Substitutional iron (Fe_Si) in silicon-I (charge -1, spin 5/2, about Td symmetry, nucleus: Si with 4 Si at 2.34 to 2.36 Å, 3.86 Å from the atom with the most spin, mean of 12 alike) was studied in r2SCAN on HSE06 geometries (remark: the isotropic part lacks core polarization), where its ²⁹Si a_iso equals -4.75 MHz and its axial component b of the ²⁹Si hyperfine tensor (A∥ = a + 2b) equals -0.75 MHz.
Within r2SCAN on HSE06 geometries, fluorine at the carbon position (F_C) in 4H-silicon carbide (4H polytype, charge +2, spin 1/2, on the quasi-cubic site of C, about Cs symmetry, nucleus: Si with 4 C at 1.87 to 1.91 Å, 2.88 Å from the atom with the most spin, mean of 2 alike) (remark: this charge is never the stable one; rough, as it's sensitive to the k-mesh; the isotropic part lacks core polarization) is found to have a ²⁹Si a_iso of -30.7 MHz and an axial component b of the ²⁹Si hyperfine tensor (A∥ = a + 2b) of -1.37 MHz.
Within DD-PBE0 on HSE06 geometries, germanium at the silicon position (Ge_Si) in low quartz (silica) (charge -1, spin 1/2, about C1 symmetry, nucleus: Si with 4 O at 1.58 to 1.63 Å, 3.22 Å from the atom with the most spin) (remark: a lower, rearranged state exists; the isotropic part lacks core polarization) is found to have a ²⁹Si a_iso of -23.1 MHz and an axial component b of the ²⁹Si hyperfine tensor (A∥ = a + 2b) of -1.20 MHz.
Fe on Si's site in β-Si3N4 in P63/m (charge -1, spin 5/2, about Cs symmetry, nucleus: Si with 4 N at 1.69 to 1.75 Å, 3.11 Å from the atom with the most spin, mean of 2 alike) was studied in HSE06 (remark: the isotropic part lacks core polarization), where its ²⁹Si a_iso equals -2.10 MHz and its axial component b of the ²⁹Si hyperfine tensor (A∥ = a + 2b) equals -0.52 MHz.